r2SCAN predicts that NiRu₃Si₈ (space group Pm-3m) has an energy of mixing from NiSi2 and RuSi2 in the Fm-3m structure of -46.33 meV/atom.